Formula; System; Functional; Remark; Isotropic part of the ¹¹⁵In hyperfine tensor [MHz]; ¹¹⁵In hyperfine interaction along the principal axis of weakest coupling [MHz]; Principal ¹¹⁵In hyperfine coupling constant of intermediate magnitude [MHz]; Principal ¹¹⁵In hyperfine coupling constant of greatest magnitude [MHz]
amorphous InGaZnO4 with a low mass density of 4.75 g cm⁻³; "In atom (neighbours O at 2.09, 2.18, 2.19, 2.34, 2.34 and 2.40 Å; nearest metal Ga at 2.99 Å; 5.04 Å from the defect) at an O vacancy (charge +1; the missing O was bonded to 2 In and 1 Zn; nearest metals In at 2.1 Å, Zn at 2.5 Å, In at 2.5 Å, Ga at 3.1 Å and Ga at 3.6 Å)"; HSE06 on r2SCAN geometries; "not checked against measurements; a learned potential made the glass; this method's Ga and In couplings were 30 to 70% too small in two measured radicals; the isotropic part lacks core polarization; this form is never the stable one in HSE06"; 241; 233; 234; 255